Computed values

Task: estimate the DFT (LDA) result for the (001) facet of tetragonal WSi2 (7.8 Å thin film).
Answer: average DOS within approximately ±0.2 eV of the Fermi level 0.608 states/eV per atom

Task: estimate the DFT-PBEsol result for the (110) surface of MnFeNi (Pmmm) (6.0 Å film) (remark: doubtful).
Answer: average DOS within approximately ±0.2 eV of the Fermi level 1.060 states/eV per atom, near-E_F spin polarization -19.75 % and largest local magnetic moment (spin contribution) 2.767 μB

Task: estimate the DFT-PBE result for PdNi (R-3m, #166).
Answer: average DOS within approximately ±0.2 eV of the Fermi level 1.625 states/eV per atom, avg. Fermi velocity v_F 2.797 10⁵ m/s and near-E_F spin polarization -77.76 %

Task: estimate the DFT (r2SCAN) result for the (111) facet of pyrite-type PdSe2 (11.0 Å thin film).
Answer: average DOS within approximately ±0.2 eV of the Fermi level 0.676 states/eV per atom

Q: What does DFT (r2SCAN) give for the (11-20) surface of Li5TlIn (R3m) (4.6 Å film) (remark: doubtful)?
A: The average DOS within approximately ±0.2 eV of the Fermi level is 0.453 states/eV per atom.

Task: estimate the DFT-PBEsol result for the (110) surface of MnFe2Si (Fm-3m) (7.8 Å film) (remark: doubtful).
Answer: average DOS within approximately ±0.2 eV of the Fermi level 0.983 states/eV per atom, near-E_F spin polarization 47.84 % and largest local magnetic moment (spin contribution) 2.692 μB

Q: What does DFT (LDA) give for a (001) film of VO2 (about 7 Å thick)?
A: The average DOS within approximately ±0.2 eV of the Fermi level is 0.544 states/eV per atom, the near-E_F spin polarization is 63.91 % and the largest local magnetic moment (spin contribution) is 0.904 μB.

Q: What does DFT-PBE give for the (110) facet of RuNiAl3 (I4mm, #107) (4.3 Å thin film)?
A: The average DOS within approximately ±0.2 eV of the Fermi level is 0.552 states/eV per atom.

Task: estimate the DFT (LDA) result for the (100) facet of Cr3GeN (P-42_1m, #113) (7.9 Å thin film) (remark: doubtful: the average over energy may be far from the value at the Fermi level itself, and can even change the other way).
Answer: average DOS within approximately ±0.2 eV of the Fermi level 1.011 states/eV per atom

Q: What does DFT (LDA) give for a slab model of the (11-20) surface of YB2 (~10 Å thick, outermost Y replaced by Zr)?
A: The average DOS within approximately ±0.2 eV of the Fermi level is 0.602 states/eV per atom.

Task: estimate the PBE+D3(BJ) result for the (010) surface of Ag3O4 (P21/c) (4.6 Å film).
Answer: average DOS within approximately ±0.2 eV of the Fermi level 0.870 states/eV per atom

Task: estimate the DFT-PBE result for the (010) facet of TiMo2 (Fmmm, #69) (11.4 Å thin film).
Answer: average DOS within approximately ±0.2 eV of the Fermi level 1.114 states/eV per atom

Task: estimate the DFT-PBE result for SnGe (Fmmm, #69).
Answer: average DOS within approximately ±0.2 eV of the Fermi level 0.397 states/eV per atom and avg. Fermi velocity v_F 8.877 10⁵ m/s

Task: estimate the revPBE result for CoP (Pnma).
Answer: average DOS within approximately ±0.2 eV of the Fermi level 0.492 states/eV per atom

Task: estimate the DFT-PBE result for the (100) facet of PtNiSi2 (Pmn2_1, #31) (5.3 Å thin film).
Answer: average DOS within approximately ±0.2 eV of the Fermi level 0.464 states/eV per atom

Q: What does RPBE give for the (0001) facet of C40 NbSi2 (P6_422, #181) (6.6 Å thin film)?
A: The average DOS within approximately ±0.2 eV of the Fermi level is 0.950 states/eV per atom.

Task: estimate the DFT-PBEsol result for the (110) surface of HfTiN2 (P4/mmm) (8.7 Å film).
Answer: average DOS within approximately ±0.2 eV of the Fermi level 0.443 states/eV per atom

Task: estimate the DFT-PBEsol result for the (10-10) facet of NiPt (R-3m, #166) (4.6 Å thin film).
Answer: average DOS within approximately ±0.2 eV of the Fermi level 1.796 states/eV per atom, near-E_F spin polarization -56.06 % and largest local magnetic moment (spin contribution) 0.886 μB

Q: What does DFT (LDA) give for the (0001) surface of Cu3Sn (P63/mmc) (4.2 Å film)?
A: The average DOS within approximately ±0.2 eV of the Fermi level is 0.470 states/eV per atom.

Task: estimate the DFT-PBEsol result for the (101) facet of TaSi2 (I4/mmm, #139) (9.1 Å thin film).
Answer: average DOS within approximately ±0.2 eV of the Fermi level 0.510 states/eV per atom

Q: What does PBE+D3(BJ) give for the (101) facet of CuO (P4_2/mmc, #131) (7.6 Å thin film)?
A: The average DOS within approximately ±0.2 eV of the Fermi level is 0.696 states/eV per atom.

Task: estimate the DFT (r2SCAN) result for the (110) facet of RuRhAl2 (P4/mmm, #123) (10.5 Å thin film).
Answer: average DOS within approximately ±0.2 eV of the Fermi level 0.514 states/eV per atom

Task: estimate the DFT-PBEsol result for the (010) surface of FeB-type HfSi (Pnma) (9.4 Å film) (remark: doubtful).
Answer: average DOS within approximately ±0.2 eV of the Fermi level 0.337 states/eV per atom

Q: What does DFT (r2SCAN) give for the (010) surface of HfTaNbC3 (Imm2) (4.5 Å film)?
A: The average DOS within approximately ±0.2 eV of the Fermi level is 0.374 states/eV per atom.